{"formula": "NbV2Si", "sg": "No. 40", "xc": "HSE06 hybrid DFT", "density of states within about 0.2 eV of the Fermi level [states/eV per atom]": 0.732}
{"formula": "Fe2IrB3", "sg": "No. 155", "xc": "PBEsol+SOC", "density of states within about 0.2 eV of the Fermi level [states/eV per atom]": 0.530}
{"formula": "MnFeGe", "sg": "No. 194", "case": "under 6 GPa", "xc": "DFT (PBEsol)", "density of states within about 0.2 eV of the Fermi level [states/eV per atom]": 0.726, "spin polarisation near the Fermi level [%]": 2.80, "largest spin moment on one atom [μB]": 2.197}
{"formula": "Ti3Co2Cu", "sg": "No. 123", "case": "+2.25% [001]/[100] shear strain", "xc": "HSE06 hybrid DFT", "density of states within about 0.2 eV of the Fermi level [states/eV per atom]": 0.839, "energy relative to the unstrained cell [meV/atom]": 5.531, "shear stress [GPa]": 1.133}
{"formula": "Sc2MnCuGa4", "sg": "No. 38", "xc": "r2SCAN meta-GGA", "density of states within about 0.2 eV of the Fermi level [states/eV per atom]": 0.482, "spin polarisation near the Fermi level [%]": -47.26, "largest spin moment on one atom [μB]": 3.196}
{"formula": "SrNiMnGe2", "sg": "No. 119", "xc": "DFT (PBEsol)", "density of states within about 0.2 eV of the Fermi level [states/eV per atom]": 0.667, "spin polarisation near the Fermi level [%]": 9.64, "largest spin moment on one atom [μB]": 2.716}
{"formula": "Pt4CoCu5", "sg": "No. 12", "xc": "DFT-LDA", "density of states within about 0.2 eV of the Fermi level [states/eV per atom]": 0.908, "spin polarisation near the Fermi level [%]": -49.75, "largest spin moment on one atom [μB]": 1.859}
{"formula": "Sc6FeAg2", "sg": "Amm2", "xc": "DFT-LDA", "density of states within about 0.2 eV of the Fermi level [states/eV per atom]": 1.532}
{"formula": "full-Heusler Co2MnGa", "case": "-0.8% axial strain in the [110] direction", "xc": "PBEsol+SOC", "density of states within about 0.2 eV of the Fermi level [states/eV per atom]": 0.555, "largest spin moment on one atom [μB]": 2.653, "largest orbital moment on one atom, in size [μB]": 0.017, "measured": "unstrained Co2MnGa (L21, Fm-3m): ordered moment 3 μB (for Mn)"}
{"formula": "Y4ScP5", "sg": "No. 87", "xc": "DFT-LDA", "density of states within about 0.2 eV of the Fermi level [states/eV per atom]": 0.121}
{"formula": "TaTiMoPd", "sg": "No. 99", "xc": "DFT (PBEsol)", "density of states within about 0.2 eV of the Fermi level [states/eV per atom]": 0.778, "mean Fermi velocity [10⁵ m/s]": 3.506}
{"formula": "W6NiGa", "sg": "Pm-3", "case": "+1.2% biaxial strain in the (110) plane", "xc": "r2SCAN meta-GGA", "density of states within about 0.2 eV of the Fermi level [states/eV per atom]": 0.540, "energy relative to the unstrained cell [meV/atom]": 6.287, "mean in-plane stress, positive in tension [GPa]": 5.549}
{"formula": "KU2Te6", "sg": "No. 71", "case": "+0.75% axial strain in the [001] direction", "xc": "r2SCAN meta-GGA", "density of states within about 0.2 eV of the Fermi level [states/eV per atom]": 0.403, "spin polarisation near the Fermi level [%]": 75.94, "largest spin moment on one atom [μB]": 2.331, "energy relative to the unstrained cell [meV/atom]": 0.133, "uniaxial stress, positive in tension [GPa]": 0.216}
{"formula": "Ta", "sg": "Fm-3m", "xc": "DFT-LDA", "density of states within about 0.2 eV of the Fermi level [states/eV per atom]": 1.207, "mean Fermi velocity [10⁵ m/s]": 5.833}
{"formula": "GST124", "sg": "No. 166", "xc": "DFT-LDA", "density of states within about 0.2 eV of the Fermi level [states/eV per atom]": 0.329}
{"formula": "MoWPt4", "sg": "C2/m", "case": "+1.6% biaxial strain in the (100) plane", "xc": "WC", "density of states within about 0.2 eV of the Fermi level [states/eV per atom]": 0.603}
{"formula": "MnPd3Cu4", "sg": "No. 71", "xc": "BEEF-vdW", "density of states within about 0.2 eV of the Fermi level [states/eV per atom]": 0.316, "spin polarisation near the Fermi level [%]": -22.67, "largest spin moment on one atom [μB]": 3.937}
{"formula": "SrPd2In", "sg": "Pmma", "case": "-2% biaxial strain in the (001) plane", "xc": "rMS-RPBEl", "density of states within about 0.2 eV of the Fermi level [states/eV per atom]": 0.420}
{"formula": "DyInSe2", "sg": "No. 166", "xc": "DFT (PBEsol)", "remark": "doubtful", "density of states within about 0.2 eV of the Fermi level [states/eV per atom]": 1.860}
{"formula": "YIrGe2", "sg": "No. 63", "xc": "v2-sregTM", "density of states within about 0.2 eV of the Fermi level [states/eV per atom]": 0.426}
{"formula": "Ti4Ru2CoCu", "sg": "Amm2", "xc": "TM", "density of states within about 0.2 eV of the Fermi level [states/eV per atom]": 0.713}
{"formula": "Pb5C3Ge2", "sg": "No. 156", "xc": "DFT (PBEsol)", "density of states within about 0.2 eV of the Fermi level [states/eV per atom]": 0.308}
{"formula": "PdSn4", "sg": "No. 68", "xc": "WC", "remark": "doubtful", "density of states within about 0.2 eV of the Fermi level [states/eV per atom]": 0.422}
{"formula": "La2Er2In2O", "sg": "I4/mmm", "xc": "DFT (PBEsol)", "remark": "doubtful: the average over energy may be far from the value at the Fermi level itself, and can even change the other way", "density of states within about 0.2 eV of the Fermi level [states/eV per atom]": 1.806}